Simulation summary

Crystal, Symmetry, System, lab value, Method, Remark, Result
K4SnS4, #215, -1.5% biaxial strain parallel to (001), -, RPBE, doubtful, direction-averaged hole mass m_h (harmonic mean) 6.004 mₑ
CsNbWO6, #74, +3% biaxial strain parallel to (100), -, GGA-PBE, -, direction-averaged hole mass m_h (harmonic mean) 1.683 mₑ; energy relative to the unstrained structure 22.33 meV atom⁻¹; direction-averaged in-plane stress σ_ip (positive for tension) 7.212 GPa
MgZnO2, P3m1, -0.8% biaxial strain in the (0001) plane, -, GGA-PBE, -, direction-averaged hole mass m_h (harmonic mean) 0.894 mₑ; energy relative to the unstrained structure 0.986 meV atom⁻¹; direction-averaged in-plane stress σ_ip (positive for tension) -1.654 GPa
SnCdO2, #99, same cell size and shape as SnMgO2, -, DFT-LDA, -, direction-averaged hole mass m_h (harmonic mean) 0.992 mₑ
karrooite (MgTi2O5), -, -2% biaxial strain parallel to (100), -, GFN1-xTB (tight binding), -, direction-averaged hole mass m_h (harmonic mean) 0.780 mₑ; energy relative to the unstrained structure 4.427 meV atom⁻¹; direction-averaged in-plane stress σ_ip (positive for tension) -3.649 GPa
In4TeSeS2, -, "2D sheet, uniaxially strained in-plane by +2%, normal to a shortest lattice vector", -, optB86b-vdW, -, direction-averaged hole mass m_h (harmonic mean) 0.271 mₑ
SnGeSe2, -, "sheet, +2.4% biaxial strain in its plane", -, DFT-LDA, -, direction-averaged hole mass m_h (harmonic mean) 0.264 mₑ; energy relative to the unstrained structure 8.703 meV atom⁻¹; mean normal membrane stress (tension positive) 2.619 N/m
ordered Ge0.75Si0.25, #160, -1% biaxial strain parallel to (10-10), -, GGA-PBE, doubtful: the gap is so narrow that the bands may be inverted, direction-averaged hole mass m_h (harmonic mean) 0.060 mₑ
ordered Na0.25Li1.75O, #8, +1% biaxial strain parallel to (010), -, GGA-PBEsol, doubtful, direction-averaged hole mass m_h (harmonic mean) 2.256 mₑ
LiLaW2Se8, #82, -, -, RPBE, -, direction-averaged hole mass m_h (harmonic mean) 1.024 mₑ
Cd2Mg3Se3Te2, R3m, -, -, GGA-PBEsol, -, direction-averaged hole mass m_h (harmonic mean) 0.305 mₑ
Ca6As2Cl3Br3, Pmmm, -4.5% biaxial strain in the (001) plane, -, GGA-PBEsol, -, direction-averaged hole mass m_h (harmonic mean) 0.317 mₑ; energy relative to the unstrained structure 44.64 meV atom⁻¹; direction-averaged in-plane stress σ_ip (positive for tension) -6.256 GPa
half-Heusler NbFeBi, -, -, -, r2SCAN meta-GGA, -, direction-averaged hole mass m_h (harmonic mean) 0.958 mₑ; Hill shear modulus 62.59 GPa; Young's modulus (Voigt–Reuss–Hill average) 166.0 GPa; stiffness matrix element C11 298.9 GPa; stiffness matrix element C12 88.67 GPa
CsGeI2Br, #47, -1% biaxial strain parallel to (001), -, GGA-PBEsol, -, direction-averaged hole mass m_h (harmonic mean) 0.274 mₑ; energy relative to the unstrained structure 1.195 meV atom⁻¹; direction-averaged in-plane stress σ_ip (positive for tension) -0.479 GPa
SnF4, I4/mmm, "+1.6% biaxial strain in the (001) plane, other dimensions held", -, r²SCAN+D3(BJ), doubtful, direction-averaged hole mass m_h (harmonic mean) 3.237 mₑ
ordered In0.5Al0.5Sb, #156, -0.5% biaxial strain parallel to (0001), -, DFT-LDA, -, direction-averaged hole mass m_h (harmonic mean) 0.072 mₑ
Zn3SeTe2, #119, -, -, DFT-LDA, -, direction-averaged hole mass m_h (harmonic mean) 0.182 mₑ; Hill shear modulus 26.94 GPa; Young's modulus (Voigt–Reuss–Hill average) 70.32 GPa; stiffness matrix element C11 103.6 GPa; stiffness matrix element C12 29.24 GPa
ordered Mg0.4Zn0.6O, #44, -, -, PW91, -, direction-averaged hole mass m_h (harmonic mean) 1.223 mₑ
PbHgS2, P3m1, -, -, DFT-LDA, -, direction-averaged hole mass m_h (harmonic mean) 0.597 mₑ
ordered In0.25Ga0.75P, #160, +2.4% biaxial strain parallel to (11-20), -, GGA-PBE, -, direction-averaged hole mass m_h (harmonic mean) 0.204 mₑ
CsKS, #216, -, -, r²SCAN+D4, doubtful, direction-averaged hole mass m_h (harmonic mean) 2.422 mₑ
Hf2ZrS6, #12, +0.5% biaxial strain parallel to (001), -, PBE+D3(BJ), -, direction-averaged hole mass m_h (harmonic mean) 0.659 mₑ; energy relative to the unstrained structure 0.501 meV atom⁻¹; direction-averaged in-plane stress σ_ip (positive for tension) 0.822 GPa
KCuAgI3, #25, -, -, GGA-PBE, -, direction-averaged hole mass m_h (harmonic mean) 1.472 mₑ
TiO2-II, Pbcn, +2% uniaxial strain along [010], "unstrained TiO2 (anatase, I41/amd): hole mass = 0.8 m_e", vdW-DF-cx, -, direction-averaged hole mass m_h (harmonic mean) 1.120 mₑ
ordered CdSe0.4Te0.6, #119, at a pressure of 2 GPa, -, GGA-PBEsol, -, direction-averaged hole mass m_h (harmonic mean) 0.159 mₑ
SnZn6SeTe6, #8, -, -, GGA-PBE, -, direction-averaged hole mass m_h (harmonic mean) 0.463 mₑ
HfPbSi2N4O2, #1, -, -, GGA-PBE, doubtful, direction-averaged hole mass m_h (harmonic mean) 1.363 mₑ
CdSiO3, #155, same cell size and shape as ZnSiO3, -, GGA-PBEsol, -, direction-averaged hole mass m_h (harmonic mean) 1.159 mₑ
Si2GeO6, C222, +1% biaxial strain in the (100) plane, -, GGA-PBEsol, doubtful, direction-averaged hole mass m_h (harmonic mean) 2.768 mₑ
ordered Hf0.25Ti0.75O2, #65, +1.5% biaxial strain parallel to (010), -, WC, -, direction-averaged hole mass m_h (harmonic mean) 2.432 mₑ
Cd4S3Se, P3m1, -1% biaxial strain in the (0001) plane, -, GLLB-SC, -, direction-averaged hole mass m_h (harmonic mean) 0.423 mₑ
macedonite (PbTiO3), -, -2% biaxial strain parallel to (110), -, optB88-vdW, -, direction-averaged hole mass m_h (harmonic mean) 0.483 mₑ; energy relative to the unstrained structure 6.962 meV atom⁻¹; direction-averaged in-plane stress σ_ip (positive for tension) -4.155 GPa